Simulation summary

Task: estimate the r2SCAN result for SrLaC$_4$ (Imma, #74).
Answer: photon-energy span of the optically clear window above the lowest-lying plasmon mode 0.33 eV, photon-energy span of the hyperbolic band 0.12 eV, CIELAB chroma 47, perceptual lightness L* 38, a* (CIE 1976 L*a*b*) 45 and b* 14